Simulation summary

Ge5H8N4S10Zn2 (I-4) by DFT-HSE06 -> theoretical smallest direct band-gap energy E_g,dir 4.03 eV, density ρ 1.60 g/cc, energy relative to competing phases 55 meV per atom
half-Heusler LiInSn (F-43m), (110) surface by r²SCAN+rVV10 -> work function 3.8 eV
AgInO8Se2 (C2/m), (10-1) facet by DFT-r2SCAN -> surface energy 0.4 J m-2
rhombohedral Ba2BiO6Sb by DFT-HSE06 -> theoretical E_gap 2.9 eV
Cu3O3Y (P2/c) by DFT-r2SCAN -> formation energy per atom -1.7 eV/atom
BaGe2O4 (R-3) by DFT-r2SCAN -> net magnetic moment μ 0.0 μB/atom
Ag4Cu5O10 (P-1) by DFT-r2SCAN -> formation energy per atom -0.5 eV/atom
C3Zr4 (R-3m) by DFT-r2SCAN -> formation energy per atom -0.8 eV/atom
GeS3Sn (P21/c) by rev-vdW-DF2 -> density ρ 3.90 g/cc, energy relative to competing phases -12 meV per atom [expt.: density = 3.879 g/cm³ (monoclinic, calculated from X-ray cell)]
Pt4ThZr3 (Pmm2) by DFT-r2SCAN -> mean atomic volume 21 Å³/atom
AsISeTeZn4 (I-4) by SCAN -> density ρ 5.35 g/cc
Sr3La2Sb4 (P63/mmc) by DFT-r2SCAN -> formation energy per atom -1.2 eV/atom